LiSrPt (Pnma, orthorhombic); r²SCAN; hyperbolic bandwidth 0.00 eV; C* (CIE L*C*h) 10; lightness index L* 68; a* -6; b* color value (+ yellow, − blue) -8; lowest principal plasma energy 2.84 eV
Ga3Al (Cm); r²SCAN; E_f 0.02 eV atom⁻¹
Sr2AuBi (I4/mmm, tetragonal); r²SCAN+rVV10; D_calc 7.73 g/cm³; cohesive energy (E_coh) 3.50 eV atom⁻¹; density of states at the Fermi level 0.02 per eV per atom
Pd2B (Pnnm); r²SCAN+rVV10; E_f -0.27 eV atom⁻¹
LiCu3Zn2 (P-62m, hexagonal); r²SCAN; average volume per atom 12.3 Å³ per atom
BaSbF5 (Pbcm, orthorhombic); r²SCAN, of the electrons alone, at long wavelengths; refractive index 1.572; optical birefringence 0.047
ScTeBr (Pmmn, orthorhombic); vdW-DF3-opt2; D_calc 4.69 g/cm³; energy above the convex hull of competing phases 24 meV per atom
CsAsSe2 (C2/m, monoclinic); HSE06; net spin moment 0.00 μ_B/atom
LaNiHg2 (Cmcm, orthorhombic); PBEsol with the coupling to phonons; Sommerfeld coefficient 5.43 mJ/(mol K²)
AgGaS2 (C222, orthorhombic); HSE06; calculated minimum direct band gap 2.05 eV [experimental value: AgGaS2 (I-42d): band gap 2.7 eV]
RuBr2F (Immm); optB86b-vdW; average volume per atom 21.7 Å³ per atom
LaRhIn5 (P4/mmm, tetragonal); PBEsol; phonon-limited resistivity along the most conductive direction at room temperature 11.39 uOhm cm; ρ_max/ρ_min over crystal directions 1.45; phonon-limited electrical resistivity at 77 K from the Ziman formula 2.48 uOhm cm; relative temperature coefficient of the electron-phonon resistivity, d(ln ρ)/dT, at room temperature 0.35 % per K; Drude relaxation time at room temperature 17.2 fs; plasma frequency (PBEsol) 4.74 eV
SnClF (P4/nmm, tetragonal); HSE06; calculated VBM–CBM gap 3.25 eV
NaOsCl6 (R-3); r²SCAN+rVV10; D_calc 3.65 g/cm³; energy above the convex hull of competing phases 15 meV per atom; cohesive energy (E_coh) 3.25 eV atom⁻¹
Cs2GeV2O8 (P-3, trigonal), gap: G0W0; the Bethe-Salpeter equation (on r²SCAN's bands, from G0W0's gap); calculated excitation energy of the lowest bright exciton (using the G0W0 quasiparticle gap) 3.78 eV
MgAg5Zn4 (P21, monoclinic); r²SCAN; fraction of incident solar radiation absorbed by a flat surface 25 %; localized surface plasmon resonance quality factor −ε_1/ε_2 at 633 nm 0.71; reflectance R at λ = 633 nm 74 %; visible light transmittance of a film 10 nm thick 15 %; ΔR between polarizations at 633 nm 2 points; intermediate-to-maximum principal plasma frequency ratio 1
Cs2AgSb (Cmcm, orthorhombic); r²SCAN+rVV10; E_f -0.50 eV atom⁻¹
LiCuO (I4/mmm, tetragonal); HSE06; calculated VBM–CBM gap 2.29 eV
Rb2OTe (P321, trigonal); HSE06; calculated minimum direct band gap 3.22 eV
CsSbP2S6 (P21, monoclinic); r²SCAN; piezoelectric coefficient e_33 along the direction of its maximum 0.31 C m⁻²; largest d_33 over all crystal orientations 18.9 pC/N; piezoelectric voltage coefficient g_33 along the direction of its maximum 196.8 mV m/N; highest piezoelectric charge constant in shear 30.1 pC/N; hydrostatic piezoelectric charge coefficient 14.7 pC/N; max. k_t² 5.1 %
LaTiNbO6 (P21/c, monoclinic); r²SCAN; calculated VBM–CBM gap 3.36 eV
ZrSn6F16 (C2/c); r²SCAN+rVV10; D_calc 4.97 g/cm³; cohesive energy (E_coh) 4.56 eV atom⁻¹
PdAlO2 (R-3m), compare: mixture; BEEF-vdW against the same mixture; formation energy from competing phases (BEEF-vdW) -10 meV per atom
elpasolite Cs2NaLuBr6 (Fm-3m); r²SCAN; average volume per atom 35.6 Å³ per atom